otherwise adsorbate-free Si(001)-(2×1), reaction CH(CH3)2* → H* + C3H6(g) (β-hydride elimination; the group's β H atom goes to a surface Si atom that is two bonds from its site) at the two atoms of one dimer (Si-CH(CH3)2 and Si-H), surface supercell of 2.36 nm² | RPBE//r²SCAN+rVV10 (remark: not checked against measurements; a state with two lone dangling bonds may have a lower, spin-polarized form) | reaction energy including product desorption 1.23 eV | pre-desorption reaction energy (to adsorbed products) 1.08 eV | desorption energy E$_{des}$ (gaseous product) 0.14 eV
orthorhombic LuRuGe (Pnma), relaxed using the r2SCAN functional, b the shortest axis and c the longest | r²SCAN + Boltzmann transport with a constant relaxation time (remark: this method missed its lab check on Hall coefficients for a constant mean free path; so anisotropic that a polycrystal's value can lie far from the mean) | low-field ordinary Hall constant at 295 K for a field applied along the a direction (positive if hole-like) 1.79 ×10⁻¹⁰ m³/C | ordinary R$_{H}$ (B ∥ b, B → 0, 295 K) 4.60 ×10⁻¹⁰ m³/C | ordinary Hall resistivity per unit field ρ$_{H}$/B at 295 K for weak B along c (negative for electron-like conduction) 4.34 ×10⁻¹⁰ m³/C | 295 K ordinary Hall coeff. (low field, avg. over directions, − for electrons, + for holes) 3.58 ×10⁻¹⁰ m³/C
gas-phase reaction e + SnCl$_{3}$Br → SnCl$_{3}$ + Br⁺ + 2e | r²SCAN-D4//ωB97X-D3(BJ) (remark: not checked against measurements) | 0 K thermochemical threshold energy 14.78 eV
the reaction NH3* → NH2* + H* on Ru(10-15) precovered with 5.9 C2H5 per nm², 1.35 nm² cell | optB88-vdW//rev-vdW-DF2 (remark: the same calculation in rev-vdW-DF2 missed its lab check on clean surfaces' barriers; the layer has a lower arrangement that the search missed; the layer rearranges into a higher form than its reference, and a lower one may exist; the search may have missed a lower arrangement of the layer) | E$_{a}$ from the adsorbed reactant 1.00 eV | ΔΔE_TS (covered − clean, each vs. gas phase) 0.65 eV